Calculated properties

| crystal | space group | method | remark | result |
|---|---|---|---|---|
| RuCoAl2 | Cmmm | DFT-PBEsol | without LO-TO splitting | highest-frequency Γ mode without LO–TO splitting 412 cm-1 |
| Ti4ZrC4 | I4/m | DFT (r2SCAN) | - | DOS within ~0.2 eV of EF 0.277 states/eV per atom |